Simulation summary

compound & space group & case & method & remark & result \\
\hline
CdTe & F-43m & (111) surface, 18.9 Å slab, with a stepped cut in a cell of 9.27 × 9.27 Å at 60° & r²SCAN & may depend on the slab's thickness; may be a surface state & depth of the highest filled level below the vacuum level (the lower of its 2 distinct values) 5.06 eV; depth of the highest filled level below the vacuum level (the higher of its 2 distinct values) 5.27 eV \\
(110) GaAs surface & F$\bar{4}$3m & 18.0 Å thick slab, relaxed (1×1) surface cell, cleaved between planes 2.00 Å apart, both surfaces terminated by Ga and As & r²SCAN & may be a surface state & ionization energy from the highest occupied level 5.15 eV \\
MgF2 & P42/mnm & (110) surface, rutile-type structure, 16.3 Å slab, relaxed in the 1×1 cell, cut between atomic planes 0.69 Å apart, with F outermost on both sides & r²SCAN & may be a surface state & ionization energy from the highest occupied level 9.28 eV \\
(100) Si surface & Fd$\bar{3}$m & 19.0 Å slab model, cleavage plane between atomic layers spaced 1.36 Å apart, reconstructed with lateral cell dimensions 7.69 Å × 7.69 Å & r²SCAN & may be a surface state & ionization energy from the highest occupied level 5.23 eV \\